[r2SCAN] hexagonal CsScTe₂ (P6₃/mmc, No. 194): lowest optical phonon frequency at Γ (imaginary shown as negative) = 29.29 cm⁻¹
[SevenNet-l3i5 (machine-learned potential)] orthorhombic Al₂As₆GaIn₃ (C222, No. 21): lowest optical phonon frequency at Γ (imaginary shown as negative) = 56.91 cm⁻¹
[PBEsol] tetragonal NiOsPt₆ (P4/mmm, No. 123): lowest optical phonon frequency at Γ (imaginary shown as negative) = 89.25 cm⁻¹
[PET-OMat-S (machine-learned potential)] orthorhombic Fe₃In₂Si₄ (Cmcm, No. 63): lowest optical phonon frequency at Γ (imaginary shown as negative) = 77.66 cm⁻¹